Calculated properties

Q: What does r²SCAN on r²SCAN+rVV10 geometries give for an unsupported (001) nanosheet comprising 6 cationic layers of orthorhombic Pca21-HfO2 (polar axis c, 1×2 cell, with 2 × (OH⁻ added on the positive face and H⁺ added on the negative face), doped with 1 N for O and 1 F for O per 52 Å² cell, dopants in the middle layers) (remark: not checked against measurements)?
A: The solution energy (taking up HF and NH3 and giving off H2O) is 1.793 eV per N.

Task: estimate the PBEsol on r²SCAN+rVV10 geometries result for an unsupported (001) nanosheet comprising 6 cationic layers of orthorhombic Pca21-Hf0.5Zr0.5O2 (polar axis c, Hf and Zr in alternate planes, 1×2 cell, with 2 × (OH⁻ added on the positive face and H⁺ added on the negative face), doped with 2 N for O and 1 O vacancy per 53 Å² cell, dopants in the middle layers) (remark: not checked against measurements; includes the doped film's leaving its phase).
Answer: solution energy (taking up NH3 and giving off H2O) 2.329 eV per N

Q: What does LDA on r²SCAN+rVV10 geometries give for an unsupported (100) nanosheet comprising 6 cationic layers of orthorhombic Pca21-ZrO2 (polar axis c, 1×2 cell, bare, doped with 2 N for O and 1 O vacancy per 51 Å² cell, dopants in the middle layers) (remark: not checked against measurements; the doped film is only metastable)?
A: The solution energy (taking up NH3 and giving off H2O) is 3.098 eV per N and the magnitude of the change on doping in the vacuum-level step is 0.13 eV.